Ca₆P₃N [R3̄]; r2SCAN+rVV10; phosphorus 3p occupation number per atom: 5.0; band center ε_3p − E_VBM of occupied P states: -0.90 eV; nitrogen 2p occupation number per atom: 4.9; band center ε_2p − E_VBM of occupied N states: -0.93 eV
Rh₂TaGe [I4/mmm]; r²SCAN; rhodium 4d occupation number per atom: 8.3; rhodium 4d band centre (filled states only, Fermi level at zero): -3.31 eV; tantalum 5d occupation number per atom: 3.9; tantalum 5d band centre (filled states only, Fermi level at zero): -3.59 eV; germanium 4s occupation number per atom: 1.3; germanium 4s band centre (filled states only, Fermi level at zero): -10.17 eV
Zr₆MoPd [I4/mmm]; r²SCAN; zirconium 4d occupation number per atom: 3.1; zirconium 4d band centre (filled states only, Fermi level at zero): -1.44 eV; molybdenum 4d occupation number per atom: 5.5; molybdenum 4d band centre (filled states only, Fermi level at zero): -1.44 eV; palladium 4d occupation number per atom: 9.1; palladium 4d band centre (filled states only, Fermi level at zero): -3.90 eV
CoPd4Cu [P4/mmm]; r²SCAN; cobalt 3d occupation number per atom: 7.6; cobalt 3d band centre (filled states only, Fermi level at zero): -2.85 eV; palladium 4d occupation number per atom: 9.3; palladium 4d band centre (filled states only, Fermi level at zero): -2.75 eV; copper 3d occupation number per atom: 9.8; copper 3d band centre (filled states only, Fermi level at zero): -2.20 eV
Ba2Pt2Zn [Fdd2]; r²SCAN; barium 5p occupation number per atom: 6.0; barium 5p band centre (filled states only, Fermi level at zero): -13.99 eV; platinum 5d occupation number per atom: 9.4; platinum 5d band centre (filled states only, Fermi level at zero): -3.01 eV; zinc 3d occupation number per atom: 10; zinc 3d band centre (filled states only, Fermi level at zero): -7.35 eV
Hf₄PtGe [P4/mcc]; r²SCAN; hafnium 5d occupation number per atom: 3.0; hafnium 5d band centre (filled states only, Fermi level at zero): -1.76 eV; platinum 5d occupation number per atom: 8.8; platinum 5d band centre (filled states only, Fermi level at zero): -4.42 eV; germanium 4s occupation number per atom: 1.3; germanium 4s band centre (filled states only, Fermi level at zero): -9.12 eV
Cs2LiScSb2 [Ibam]; r2SCAN+rVV10; antimony 5p occupation number per atom: 4.5; band center ε_5p − E_VBM of occupied Sb states: -1.24 eV
SrGe2VO7 [C2]; r2SCAN+U; oxygen 2p occupation number per atom: 5.0; band center ε_2p − E_VBM of occupied O states: -3.19 eV
Eu₃ZnNb₂O₉ [P3̄m1]; r²SCAN; europium 5d occupation number per atom: 0.8; band center ε_5d − E_VBM of occupied Eu states: -5.67 eV; europium 4f occupation number per atom: 6.9; band center ε_4f − E_VBM of occupied Eu states: -0.13 eV; zinc 3d occupation number per atom: 9.9; band center ε_3d − E_VBM of occupied Zn states: -6.66 eV
V₂Rh₃Pt₃ [P6̄m2]; r²SCAN; vanadium 3d occupation number per atom: 3.8; vanadium 3d band centre (filled states only, Fermi level at zero): -2.46 eV; rhodium 4d occupation number per atom: 8.2; rhodium 4d band centre (filled states only, Fermi level at zero): -3.08 eV; platinum 5d occupation number per atom: 8.8; platinum 5d band centre (filled states only, Fermi level at zero): -4.32 eV
NbPd₂Au [Pmmn]; r²SCAN; niobium 4d occupation number per atom: 4.1; niobium 4d band centre (filled states only, Fermi level at zero): -2.91 eV; palladium 4d occupation number per atom: 9.2; palladium 4d band centre (filled states only, Fermi level at zero): -3.43 eV; gold 5d occupation number per atom: 9.5; gold 5d band centre (filled states only, Fermi level at zero): -5.38 eV
NaNdTiO4 [P4/nmm]; r²SCAN; neodymium 5d occupation number per atom: 1.2; band center ε_5d − E_VBM of occupied Nd states: -2.11 eV; titanium 3d occupation number per atom: 2.0; band center ε_3d − E_VBM of occupied Ti states: -3.08 eV; oxygen 2p occupation number per atom: 4.9; band center ε_2p − E_VBM of occupied O states: -1.92 eV